Computed values

When a neutral Ag$_\text{Sc}$ center (next to 4 Ag, 3 Al, 1 In and 6 Sc) in AlInAg$_2$Sc$_4$ (space group R-3m) (32-atom cell, from the pure elements) is calculated with GGA-PBEsol, the ΔE$_f$ is 0.77 eV.
We ran r2SCAN+rVV10 on the (100) facet of Ni$_2$CaO$_5$ (space group Pmmn) (7.2 Å film) and found that its ionization energy is 5.20 eV.
When TaNb2Ru3GeSi2 (space group Amm2) is calculated with HSE (remark: doubtful: it includes the strain energy of another functional's geometry), the mixing energy relative to Ta$_3$Ru$_3$GeSi$_2$ and Nb$_3$Ru$_3$GeSi$_2$ in the P-62m structure is -0.984 meV/atom.
We ran GGA-PBEsol on the (010) surface of SrH2PbO2Br2 (space group Cm) (10.1 Å film) and found that its EA is 2.41 eV.
We ran rVV10 on Al substituting for Cd in PbCdI4 (space group C2/m) (1 in 6) and found that its energy of substitution is 0.79 eV.
We ran r²SCAN on Cr_V (6-fold site) in Hf1 Nb1 O8 V2 (space group #8) (1/6 substitution) and found that its lattice constant a is 12.55 Å, its lattice constant b is 3.862 Å, its lattice constant c is 6.639 Å, its ⟨d⟩ from the doped site to its 6 NNs is 1.998 Å and its lattice volume change on a per-atom basis is -0.249 %.
We ran r²SCAN on an I$_\text{Se}$ center (site 2 of 2) in SnCdCu$_2$SSe$_3$ (space group Cm) (1 in 12) and found that its energy of substitution is 0.96 eV.
When a neutral V$_\text{Br}$ center in RbGeFBr$_2$ (space group P2$_1$/m) (40-atom cell) is calculated with r2SCANh, the calculated largest energy gap near the Fermi level is 2.441 eV, the calculated ε(lowest unoccupied) − ε(highest occupied) is 1.950 eV, the total magnetic moment per cell is 1 μB and the largest on-site spin moment is 0.321 μB.